DFT results

r2SCAN+rVV10 gives a surface Ti atom (bonded to 7 Si, and to Cl of the adsorbate; 0.1 Å above the adsorbate-free surface's top heavy atom) beside reacted AlCl3 (inserted into a surface bond) on TiSi$_{2}$(001) (Strukturbericht C54, clean surface) (coverage 0.64 per nm²) (remark: the thin slab distorts; the surface is metastable, as it has a lower form; other products may be lower) a d$_{min}$(Ti–Si) of 2.56 Å, a distance from Ti to its farthest bonded Si neighbor of 2.86 Å and a Ti(surface)-Cl(adsorbate) bond distance of 2.51 Å.